Computed values

- Ag2BaCa2Ga2 (space group R-3m): SCAN+rVV10 (remark: doubtful: it includes the strain energy of another functional's geometry) formation energy -0.4 eV per atom
- Co4Cu3Ni (space group R-3m), under biaxial strain of +0.5% in the (10-10) plane: PBEsol+DMFT largest lasting moment of a d shell in the paramagnet 0.959 μB, largest instantaneous moment of a d shell 1.637 μB, mass enhancement of the quasiparticles 2.440
- alpha-CF4, at 6 GPa: CAM-B3LYP calculated smallest direct gap 16.14 eV
- O6ThTiZr (space group Cm), +1.6% uniaxial deformation along [100]: r2SCAN+rVV10 (remark: doubtful) mean electron effective mass 3.86 electron masses
- CaCdMo2O8 (space group I-4): r2SCAN meta-GGA density 5.128 g/cm³, mean distance to the nearest neighbour 1.889 Å, lattice constant a 5.206 Å, lattice constant c 11.29 Å, mean distance from the Cd site to its 8 nearest neighbours 2.428 Å
- CuF6RbSc (space group P312): SevenNet-l3i5 (machine-learned potential) lowest optical phonon at the zone centre (negative if imaginary) -175.2 cm⁻¹
- B2 CoFe (space group Pm-3m): HSEsol net magnetic moment 2.5 μB per atom [measured: saturation moment per atom = 2.4 μB (nearly complete atomic order)]
- MnRhCoAl (space group P-43m): r2SCAN meta-GGA bulk modulus 165 GPa
- CoGeMn (space group I4mm): SevenNet-l3i5 (machine-learned potential) (remark: doubtful: it relaxed to a cell whose proportions differ from the given one's by over 8%) formation energy -0.1 eV per atom
- Ba3Nb2O9Ti (space group P-3m1): HSE06 hybrid DFT volume 13 Å³ per atom
- Co4GeV (space group Pmc21): WC density of states within about 0.4 eV of the Fermi level 0.974 states/eV per atom, spin polarisation near the Fermi level -13.72 %
- Sb2Zn3 (space group P-3m1): WC calculated band gap 0.0 eV